Computed values

Task: estimate the r²SCAN result for Zr diffusing by the vacancy mechanism in cubic AlIr (#221) (substitutional on the Al site, paired with V_Al).
Answer: Q_Bader(Zr), lowest-energy state 1.79 e, Zr magnetic moment in the lowest-energy configuration 0 μ_B, ΔV_rel (ground state) 2.5 Å³, minimum Zr-Ir distance in the ground state 2.65 angstrom and minimum Zr-Al distance in the ground state 3.01 angstrom

Task: estimate the r2SCAN on r2SCAN+rVV10 geometries result for a surface Zr atom (bonded to 6 O; 1.8 Å below the adsorbate-free surface's top heavy atom) beside intact adsorbed Ta(NMe2)5 on hydroxylated m-ZrO2(-111) at a bridging OH coverage of 4.5 nm⁻² (coverage 0.75 × 10¹⁴ cm⁻²) (remark: at best metastable, as a reacted form is lower; a bond of the surface opens).
Answer: Bader charge on Zr in the ground state 2.61 e